First-principles data

Task: estimate the optB88-vdW result for a neutral Cd-site vacancy in tetragonal Cd2HgZnSe4 (P-4m2) (32-site supercell, all Δμ = 0 relative to the elemental phases) (remark: doubtful: it includes the strain energy of another functional's geometry).
Answer: defect formation enthalpy ΔHf 2.64 eV

Q: What does rSCAN give for a Pb dopant on a Sc site in monoclinic ScGa2AlN4 (Pm) (site fraction 1/4)?
A: The theoretical maximum bandgap in the neighbourhood of the Fermi energy is 1.618 eV and the theoretical electronic gap between occupied and empty levels is 0.220 eV.

Task: estimate the r²SCAN+D3(BJ) result for a neutral As vacancy in Hg3As2Cl2 (P-1) (35-atom cell, from the pure elements).
Answer: defect formation enthalpy ΔHf 1.30 eV

Q: What does DFT-PBEsol give for a neutral Mg-site vacancy (site 1 of 2) in orthorhombic Mg3CdZn2O6 (C222) (48-site supercell, all Δμ = 0 relative to the elemental phases)?
A: The defect formation enthalpy ΔHf is 8.35 eV.

Task: estimate the DFT-HSE06 result for monoclinic Pb5ZnS5Te (Cm).
Answer: theoretical maximum bandgap in the neighbourhood of the Fermi energy 1.479 eV and theoretical electronic gap between occupied and empty levels 1.479 eV

Task: estimate the DFT-PBEsol result for a Sb dopant on a Ge site in rhombohedral Li2PbGeCl6 (R3) (site fraction 1/4).
Answer: theoretical maximum bandgap in the neighbourhood of the Fermi energy 2.686 eV and theoretical electronic gap between occupied and empty levels 0.000 eV

Task: estimate the HISS+SOC result for a neutral Ge-on-Hf antisite in monoclinic HfZrGe2O8 (Pm) (48 atoms/cell).
Answer: theoretical maximum bandgap in the neighbourhood of the Fermi energy 4.707 eV and theoretical electronic gap between occupied and empty levels 4.707 eV

Q: What does DFT-r2SCAN give for a tetragonal Ti5AuIn4(110) slab (P4/mmm) (8.3 Å thick film)?
A: The average distance from each atom to its closest neighbor is 2.869 Å, the distance between the top and bottom atomic planes of the slab is 6.681 Å and the shortest nearest-neighbor distance is 2.733 Å.

Q: What does DFT-PBEsol give for a Hf dopant on a Fe site in L12 Ni3Fe (Pm-3m) (site fraction 1/8)?
A: The substitution energy is -1.10 eV.

Task: estimate the MACE-MPA-0 (machine-learned potential) result for a neutral Ni-site vacancy in cubic TaRuNi4 (F-43m) (24-site supercell, all Δμ = 0 relative to the elemental phases).
Answer: defect formation enthalpy ΔHf 1.29 eV

Q: What does BEEF-vdW give for a rhombohedral KErTe2(11-20) slab (R-3m) (4.4 Å thick film)?
A: The VBM depth below vacuum is 5.27 eV.

Q: What does r²SCAN+SOC give for a trigonal BaLaPd2Sb2(11-20) slab (P-3m1) (9.1 Å thick film) (remark: doubtful: it includes the strain energy of another functional's geometry)?
A: The surface energy is 0.87 J/m2.